DFT results

## Rh_Si defect in the topmost plane of the Si-terminated (10-12) surface of TaSi2, optimized geometry has Rh off its nominal site
rev-vdW-DF2 results
height of the rhodium atom over the uppermost atoms of the pristine surface: 0.10 Å
Δr(Rh) relative to the lattice site: 1.36 Å
shortest d(Rh–Si): 2.29 Å
shortest d(Rh–Ta): 2.62 Å
Bader charge of the rhodium atom: -1.05 e
largest atomic displacement in the host lattice: 0.34 Å

## TiSi(210) slab with one Rh atom substituted at the Si site 5.0 Å below its Si/Ti-terminated surface, in the b < c < a setting
rev-vdW-DF2 results
height of the rhodium atom over the uppermost atoms of the pristine surface: -4.85 Å
Δr(Rh) relative to the lattice site: 0.14 Å
shortest d(Rh–Si): 2.40 Å
shortest d(Rh–Ti): 2.54 Å
Bader charge of the rhodium atom: -1.64 e
largest atomic displacement in the host lattice: 0.12 Å

## one Rh atom filling a single Si vacancy 4.9 Å beneath the Ni/Si-terminated (111) facet of NiSi, axis convention b < a < c
rev-vdW-DF2 results
height of the rhodium atom over the uppermost atoms of the pristine surface: -4.56 Å
Δr(Rh) relative to the lattice site: 0.47 Å
shortest d(Rh–Si): 2.44 Å
shortest d(Rh–Ni): 2.48 Å
Bader charge of the rhodium atom: -0.44 e
largest atomic displacement in the host lattice: 0.57 Å

## Al-terminated Al3Ta(110) with one Ta atom 4.0 Å below the surface replaced by Rh
rev-vdW-DF2 results
height of the rhodium atom over the uppermost atoms of the pristine surface: -4.18 Å
Δr(Rh) relative to the lattice site: 0.20 Å
shortest d(Rh–Al): 2.51 Å
Bader charge of the rhodium atom: -2.13 e
largest atomic displacement in the host lattice: 0.09 Å